{"formula": "amorphous gallium-zinc oxide (2:1 Ga:Zn)", "case": "O atom (neighbours Ga at 1.82 Å (which has 4 O), Zn at 1.93 Å (4 O), Zn at 1.94 Å (4 O)), defect-free, quenched sample 2, 1 eV broadening, energy scale calibrated to ZnO's measured peak", "xc": "r2SCAN with a full core hole", "remark": "not checked against measurements; a learned potential made the glass", "peak cross-section of the O K-edge absorption (1st of 2 peaks) [Mb]": 1.23, "peak cross-section of the O K-edge absorption (2nd of 2 peaks) [Mb]": 0.42}
{"formula": "amorphous mixed oxide of indium, gallium and zinc in the atomic proportions 2:3:1", "case": "O atom (neighbours Ga at 1.83 Å (which has 4 O), Zn at 1.93 Å (4 O), Zn at 2.02 Å (4 O), Zn at 2.19 Å (5 O)), defect-free, quenched sample 2, 1 eV broadening, energy scale calibrated to ZnO's measured peak", "xc": "LAK with a full core hole on r2SCAN geometries", "remark": "not checked against measurements; a learned potential made the glass", "peak cross-section of the O K-edge absorption (1st of 2 peaks) [Mb]": 1.39, "peak cross-section of the O K-edge absorption (2nd of 2 peaks) [Mb]": 0.36}
{"formula": "amorphous In-Ga-Zn oxide (In:Ga:Zn = 1:3:6)", "case": "O atom (neighbours Zn at 1.84 Å (which has 4 O), Zn at 1.87 Å (5 O), Zn at 1.93 Å (5 O)), defect-free, quenched sample 8, 1 eV broadening, energy scale calibrated to ZnO's measured peak", "xc": "r2SCAN with half a core hole", "remark": "not checked against measurements; a learned potential made the glass", "peak cross-section of the O K-edge absorption (1st of 3 peaks) [Mb]": 1.15, "peak cross-section of the O K-edge absorption (2nd of 3 peaks) [Mb]": 0.60, "peak cross-section of the O K-edge absorption (3rd of 3 peaks) [Mb]": 0.59}
{"formula": "amorphous mixed oxide of indium, gallium and zinc in the atomic proportions 3:2:1", "case": "O atom (neighbours Ga at 1.81 Å (which has 4 O), Zn at 2.00 Å (4 O), In at 2.08 Å (5 O); 2.46 Å from the defect) at an O vacancy (charge +2; the missing O was bonded to 1 In, 1 Ga and 1 Zn; nearest metals In at 2.2 Å, Ga at 2.5 Å, Zn at 2.7 Å, Zn at 2.7 Å and In at 3.5 Å), 1 eV broadening, energy scale calibrated to ZnO's measured peak", "xc": "LAK with a full core hole on r2SCAN geometries", "remark": "not checked against measurements; a learned potential made the glass", "peak cross-section of the O K-edge absorption (1st of 2 peaks) [Mb]": 0.80, "peak cross-section of the O K-edge absorption (2nd of 2 peaks) [Mb]": 0.71}
{"formula": "low-density amorphous InGaZnO4 (5.24 g/cm³)", "case": "O atom (neighbours Ga at 1.82 Å (which has 4 O), Zn at 1.94 Å (4 O), Zn at 1.96 Å (4 O)), defect-free, quenched sample 7, 1 eV broadening, energy scale calibrated to ZnO's measured peak", "xc": "r2SCAN with a full core hole", "remark": "not checked against measurements; a learned potential made the glass", "peak cross-section of the O K-edge absorption (1st of 3 peaks) [Mb]": 0.96, "peak cross-section of the O K-edge absorption (2nd of 3 peaks) [Mb]": 0.94, "peak cross-section of the O K-edge absorption (3rd of 3 peaks) [Mb]": 0.37}
{"formula": "amorphous In-Ga-Zn oxide (In:Ga:Zn = 2:1:2)", "case": "O atom (of a hydroxyl; neighbours Zn at 2.03 Å (which has 4 O), In at 2.15 Å (6 O), In at 2.29 Å (6 O); H at 1.011 Å; 1.01 Å from the defect) at interstitial H (charge +1; as a hydroxyl; nearest metals In at 2.6 Å, Zn at 2.7 Å, In at 2.7 Å, Ga at 2.7 Å and In at 3.0 Å), 1 eV broadening, energy scale calibrated to ZnO's measured peak", "xc": "LAK with a full core hole on r2SCAN geometries", "remark": "not checked against measurements; a learned potential made the glass", "peak cross-section of the O K-edge absorption (1st of 2 peaks) [Mb]": 0.93, "peak cross-section of the O K-edge absorption (2nd of 2 peaks) [Mb]": 1.65}
{"formula": "amorphous indium-zinc oxide (1:2 In:Zn)", "case": "O atom (neighbours Zn at 1.93 Å (which has 4 O), Zn at 2.01 Å (5 O), Zn at 2.10 Å (4 O), In at 2.14 Å (5 O); 2.03 Å from the defect) at an O vacancy (charge +2; the missing O was bonded to 2 In and 2 Zn; nearest metals In at 2.4 Å, In at 2.4 Å, Zn at 2.5 Å, Zn at 2.5 Å and Zn at 2.8 Å), 1 eV broadening, energy scale calibrated to ZnO's measured peak", "xc": "r2SCAN with a full core hole", "remark": "not checked against measurements; a learned potential made the glass; includes a lasting rearrangement of the glass", "peak cross-section of the O K-edge absorption (1st of 2 peaks) [Mb]": 1.08, "peak cross-section of the O K-edge absorption (2nd of 2 peaks) [Mb]": 0.97}
{"formula": "amorphous gallium-zinc oxide (5:1 Ga:Zn)", "case": "O atom (neighbours Ga at 1.85 Å (which has 4 O), Ga at 1.89 Å (5 O), Ga at 2.06 Å (6 O)), defect-free, quenched sample 6, 1 eV broadening, energy scale calibrated to ZnO's measured peak", "xc": "LAK with a full core hole on r2SCAN geometries", "remark": "not checked against measurements; a learned potential made the glass", "peak cross-section of the O K-edge absorption (1st of 4 peaks) [Mb]": 1.14, "peak cross-section of the O K-edge absorption (2nd of 4 peaks) [Mb]": 0.85, "peak cross-section of the O K-edge absorption (3rd of 4 peaks) [Mb]": 0.54, "peak cross-section of the O K-edge absorption (4th of 4 peaks) [Mb]": 0.54}